DFT results

Q: What does PBEsol give for the band of the bend of OH bonded to Si (the lower in wavenumber of 2 such; one mode per cell) at the reacting site before the step O-Ru(EtCp)* + N2H4 → O-Ru(NHNH2)* + EtCpH (earlier: Ru(EtCp)(dmpd) binds at O-H and loses dmpd as Hdmpd; dmpd = 2,4-dimethylpentadienyl) on hydroxylated (101) face of α-cristobalite SiO2 with 4.9 OH nm⁻² present as single silanols (in-plane cell area of 1.6 nm²) (remark: not checked against measurements; another conformer than in r2SCAN+rVV10)?
A: The infrared intensity (per cell, field normal to the surface) is 8.5 km/mol.